Simulation summary

formula; space group; functional; remark; mixing enthalpy with respect to Fm-3m PbS and Fm-3m HgS [meV atom⁻¹]
cubic HgPb3S4; Pm-3m; WC; doubtful: it includes the strain energy of another functional's geometry; 33.56